First-principles data

Calculations on InN$_{5}$Sc$_{5}$ (space group P4/mmm) with DFT-r2SCAN yield a ΔH$_{f}$ of -1.9 eV/atom.
Calculations on BaBi$_{3}$ (space group Pm$\bar{3}$m) with DFT-r2SCAN yield a ΔH$_{f}$ of -0.5 eV/atom.
Calculations on NaLiAl3SbTe4 (space group Imm2) with r2SCAN+rVV10 yield a ΔH$_{f}$ of -0.7 eV/atom.
Calculations on O$_{8}$PbSn$_{3}$ (space group Cmmm) with r2SCAN+rVV10 yield a ΔH$_{f}$ of -1.7 eV/atom.